DFT results

Within PBEsol, NbP (I41md) ((001) in-plane biaxial strain of -3%) is found to have a lowest optical phonon frequency at Γ (imaginary shown as negative) of 186.7 cm⁻¹.